First-principles data

Formula	Space group	Case	Theory	Result
Ca4Bi6O13	Amm2, orthorhombic	neutral vacant oxygen site (site 1 of 5), 46-atom host supercell, chemical potentials taken from the elemental phases	DFT-PBEsol	defect formation enthalpy ΔHf 2.03 eV
Sr2CaZn9	C2/m, monoclinic	(100) face, 9.0 Å thick film	SevenNet-l3i5 (machine-learned potential)	surface energy γ 0.40 J m-2
trinickel aluminide	Pmmn, orthorhombic	(001) face, 8.6 Å thick film	DFT (LDA)	work function 4.95 eV
Mn2Ga2Si	P-3m1, trigonal	(10-10) face, 10.4 Å thick film	DFT-HSE06	computed energy band gap 0.00 eV